[r²SCAN+rVV10, quasi-harmonic to first order] CuAlTeSe (space group Cc): r²SCAN mean coefficient of linear thermal expansion (CLTE) between 300 and 1000 K = 8.9 10⁻⁶/K, αV BT (300 K, r²SCAN) = 1.62 MPa/K, Grüneisen γ (300 K, r²SCAN + dispersion correction) = 1.015, αV/3 at 300 K (r2SCAN) = 8.3 10⁻⁶/K
[r²SCAN+rVV10, quasi-harmonic to first order] AgIn3As2S2 (space group No. 115): r²SCAN mean coefficient of linear thermal expansion (CLTE) between 300 and 1000 K = 4.1 10⁻⁶/K, αV BT (300 K, r²SCAN) = 0.64 MPa/K, average Grüneisen parameter at 300 K (r2SCAN) = 0.43, αV/3 at 300 K (r2SCAN) = 3.6 10⁻⁶/K, coefficient of thermal expansion αa in the a direction at 300 K calculated with r2SCAN = 3.9 10⁻⁶/K, r2SCAN b-axis CTE at 300 K = 3.9 10⁻⁶/K
[r²SCAN+rVV10, quasi-harmonic to first order] Te4O9 (space group R-3): r²SCAN mean coefficient of linear thermal expansion (CLTE) between 300 and 1000 K = 9.7 10⁻⁶/K, αV BT (300 K, r²SCAN) = 1.10 MPa/K, Grüneisen γ (300 K, r²SCAN + dispersion correction) = 0.491, αV/3 at 300 K (r2SCAN) = 8.8 10⁻⁶/K
[r²SCAN+rVV10, quasi-harmonic to first order] Mg2ZnS3 (space group No. 9): r²SCAN mean coefficient of linear thermal expansion (CLTE) between 300 and 1000 K = 6.4 10⁻⁶/K, αV BT (300 K, r²SCAN) = 1.07 MPa/K, average Grüneisen parameter at 300 K (r2SCAN) = 0.63, αV/3 at 300 K (r2SCAN) = 5.4 10⁻⁶/K
[r²SCAN+rVV10, quasi-harmonic to first order] Cu2MgSiS4 (space group Pmn21): r²SCAN mean coefficient of linear thermal expansion (CLTE) between 300 and 1000 K = 9.6 10⁻⁶/K, αV BT (300 K, r²SCAN) = 2.05 MPa/K, average Grüneisen parameter at 300 K (r2SCAN) = 1.06, αV/3 at 300 K (r2SCAN) = 8.5 10⁻⁶/K
[r²SCAN+rVV10, quasi-harmonic to first order] Sc4Sb3Te (space group No. 65): r²SCAN mean coefficient of linear thermal expansion (CLTE) between 300 and 1000 K = 12.0 10⁻⁶/K, αV BT (300 K, r²SCAN) = 2.41 MPa/K, average Grüneisen parameter at 300 K (r2SCAN) = 1.53, vdW-corrected r2SCAN CLTE at T = 300 K, averaged over the three axes = 11.4 10⁻⁶/K
[r²SCAN+rVV10, quasi-harmonic to first order] Hf2AlN MAX phase (space group No. 194): r²SCAN mean coefficient of linear thermal expansion (CLTE) between 300 and 1000 K = 7.6 10⁻⁶/K, αV BT (300 K, r²SCAN) = 3.37 MPa/K, average Grüneisen parameter at 300 K (r2SCAN) = 1.47, αV/3 at 300 K (r2SCAN) = 6.8 10⁻⁶/K, coefficient of thermal expansion αa in the a direction at 300 K calculated with r2SCAN = 6.6 10⁻⁶/K, r2SCAN b-axis CTE at 300 K = 6.6 10⁻⁶/K
[r²SCAN+rVV10, quasi-harmonic to first order] BaGe7P12 (space group No. 148): r²SCAN mean coefficient of linear thermal expansion (CLTE) between 300 and 1000 K = 9.0 10⁻⁶/K, αV BT (300 K, r²SCAN) = 1.28 MPa/K, average Grüneisen parameter at 300 K (r2SCAN) = 0.76, αV/3 at 300 K (r2SCAN) = 8.3 10⁻⁶/K, coefficient of thermal expansion αa in the a direction at 300 K calculated with r2SCAN = 8.6 10⁻⁶/K, r2SCAN b-axis CTE at 300 K = 8.6 10⁻⁶/K
[r²SCAN+rVV10, quasi-harmonic to first order] rhombohedral Sb (space group R-3m): r²SCAN mean coefficient of linear thermal expansion (CLTE) between 300 and 1000 K = 11.8 10⁻⁶/K, αV BT (300 K, r²SCAN) = 1.23 MPa/K, average Grüneisen parameter at 300 K (r2SCAN) = 0.93, vdW-corrected r2SCAN CLTE at T = 300 K, averaged over the three axes = 11.87 10⁻⁶/K; vs experiment: Grüneisen parameter = 0.95 (rhombohedral, 293 K), linear thermal expansion coefficient = 10.5 10⁻⁶/K (hexagonal, 273 to 373 K)
[r²SCAN+rVV10, quasi-harmonic to first order] rhombohedral GeTe: r²SCAN mean coefficient of linear thermal expansion (CLTE) between 300 and 1000 K = 14.0 10⁻⁶/K, αV BT (300 K, r²SCAN) = 1.40 MPa/K, Grüneisen γ (300 K, r²SCAN + dispersion correction) = 0.939, αV/3 at 300 K (r2SCAN) = 13.9 10⁻⁶/K; vs experiment: linear thermal expansion coefficient = 23 10⁻⁶/K (298 K)
[r²SCAN+rVV10, quasi-harmonic to first order] HfBi2 (space group No. 58): r²SCAN mean coefficient of linear thermal expansion (CLTE) between 300 and 1000 K = 11.4 10⁻⁶/K, αV BT (300 K, r²SCAN) = 2.64 MPa/K, average Grüneisen parameter at 300 K (r2SCAN) = 1.71, αV/3 at 300 K (r2SCAN) = 11.3 10⁻⁶/K
[r²SCAN+rVV10, quasi-harmonic to first order] PaSc (space group No. 187): r²SCAN mean coefficient of linear thermal expansion (CLTE) between 300 and 1000 K = 9.6 10⁻⁶/K, αV BT (300 K, r²SCAN) = 1.91 MPa/K, average Grüneisen parameter at 300 K (r2SCAN) = 1.08, αV/3 at 300 K (r2SCAN) = 8.8 10⁻⁶/K
[r²SCAN+rVV10, quasi-harmonic to first order] Al2GeTe (space group No. 122): r²SCAN mean coefficient of linear thermal expansion (CLTE) between 300 and 1000 K = 6.7 10⁻⁶/K, αV BT (300 K, r²SCAN) = 1.01 MPa/K, average Grüneisen parameter at 300 K (r2SCAN) = 0.71, αV/3 at 300 K (r2SCAN) = 5.9 10⁻⁶/K, coefficient of thermal expansion αa in the a direction at 300 K calculated with r2SCAN = 6.5 10⁻⁶/K, r2SCAN b-axis CTE at 300 K = 6.5 10⁻⁶/K